Simulation summary

When V<sub>3</sub>Pd<sub>2</sub>Pt [P4/mmm, No. 123] is calculated with MACE-MPA-0 (machine-learned potential), the elastic modulus C<sub>44</sub> is 112.1 GPa, the Voigt-Reuss-Hill Poisson ratio ν<sub>VRH</sub> is 0.300, the polycrystalline longitudinal sound velocity is 5.384 km/s, the polycrystalline transverse sound velocity is 2.876 km/s and the θ<sub>D</sub>^el is 394.7 K.